DFT results

With r2SCAN, we obtain for a (100)-cut slab of IrTiO4 (~10 Å thick ({110} of the parent tetragonal lattice), outermost O replaced by Se) a density of states within about 0.2 eV of the Fermi level of 0.534 states/eV per atom. With PBE, we obtain for ε-Ag3Sn [Pmmn] a density of states within about 0.2 eV of the Fermi level of 0.254 states/eV per atom. With PBE, we obtain for the (10-10) surface of NbTa2N3 [P-62m, no. 189] (18.0 Å thin film) a density of states within about 0.2 eV of the Fermi level of 0.301 states/eV per atom. Calculations on the (001) surface of Ni3Pd2 [C2/m, no. 12] (5.5 Å thin film) with PBE yield a density of states within about 0.2 eV of the Fermi level of 1.398 states/eV per atom, a spin polarisation near the Fermi level of -73.96 % and a largest spin moment on one atom of 0.875 μB. Calculations on rock-salt LaAs [Fm-3m] with PW91+SOC (remark: doubtful) yield a density of states within about 0.2 eV of the Fermi level of 0.098 states/eV per atom. With PBEsol, we obtain for a (100)-cut slab of ordered Ti0.5Zr0.5 (film thickness ca. 8 Å, Miller–Bravais indices {11-20} in the hexagonal parent, V substitution at the outermost Ti positions) a density of states within about 0.2 eV of the Fermi level of 1.220 states/eV per atom, a spin polarisation near the Fermi level of -1.30 % and a largest spin moment on one atom of 1.713 μB. With r2SCAN, we obtain for the (100) surface of Ta4ZrC5 [C2/m, no. 12] (13.7 Å thin film) a density of states within about 0.2 eV of the Fermi level of 0.303 states/eV per atom. With PBE, we obtain for the (100) surface of RuCoSi2 [P21] (9.2 Å film) a density of states within about 0.2 eV of the Fermi level of 0.504 states/eV per atom and a largest spin moment on one atom of 0.000 μB. Calculations on the (010) surface of SnInAg2 [P21/m, no. 11] (7.4 Å thin film) with PBEsol yield a density of states within about 0.2 eV of the Fermi level of 0.406 states/eV per atom. With PBEsol, we obtain for the (11-20) surface of SnIn3Au2 [R3m, no. 160] (7.0 Å thin film) (remark: doubtful) a density of states within about 0.2 eV of the Fermi level of 0.477 states/eV per atom. Calculations on a (001)-cut slab of Co2MoB4 (~12 Å thick, outermost Co replaced by Ni) with LDA yield a density of states within about 0.2 eV of the Fermi level of 0.265 states/eV per atom. With LDA, we obtain for a two-dimensional crystal of 1T-titanium diselenide (number of layers: 5) a density of states within about 0.2 eV of the Fermi level of 0.323 states/eV per atom. Calculations on GaIn2 [I4/mmm, no. 139] with PBE yield a density of states within about 0.2 eV of the Fermi level of 0.395 states/eV per atom and a mean Fermi velocity of 11.47 10⁵ m/s. With RPBE, we obtain for the (11-20) surface of WC-type VN [P-6m2] (6.9 Å film) a density of states within about 0.2 eV of the Fermi level of 0.683 states/eV per atom. With PBEsol, we obtain for the (100) surface of ordered ReNi2Ga0.5Al0.5 [C2/m, no. 12] (3.5 Å thin film) a density of states within about 0.2 eV of the Fermi level of 1.402 states/eV per atom. Calculations on NbAsP [C2/m] with PBEsol yield a density of states within about 0.2 eV of the Fermi level of 0.128 states/eV per atom. With PBE, we obtain for the (10-10) surface of NbMnP2 [P-3m1, no. 164] (11.5 Å thin film) a density of states within about 0.2 eV of the Fermi level of 0.603 states/eV per atom, a spin polarisation near the Fermi level of -19.41 % and a largest spin moment on one atom of 2.872 μB. Calculations on the (10-10) surface of NbZr2N3 [P-3m1, no. 164] (11.0 Å thin film) with PBE yield a density of states within about 0.2 eV of the Fermi level of 0.456 states/eV per atom. Calculations on the (001) surface of rock-salt hafnium nitride [Fm-3m, no. 225] (4.5 Å thin film) with PBEsol yield a density of states within about 0.2 eV of the Fermi level of 0.474 states/eV per atom. Calculations on the (11-20) surface of SnNiLaH2 [P63/mmc, no. 194] (4.4 Å thin film) with PBE yield a density of states within about 0.2 eV of the Fermi level of 0.745 states/eV per atom. With PBE+D3(BJ), we obtain for a two-dimensional crystal of MoPBr [R3m, no. 160] (number of layers: 4) a density of states within about 0.2 eV of the Fermi level of 0.361 states/eV per atom. With PBEsol, we obtain for titanium monosilicide [Cmmm, no. 65] a density of states within about 0.2 eV of the Fermi level of 0.544 states/eV per atom. Calculations on the (11-20) surface of WHfN2 [P-6m2, no. 187] (5.5 Å thin film) with PBE yield a density of states within about 0.2 eV of the Fermi level of 0.199 states/eV per atom. With optB88-vdW, we obtain for the (0001) surface of hcp titanium (20.4 Å thin film) a density of states within about 0.2 eV of the Fermi level of 1.258 states/eV per atom.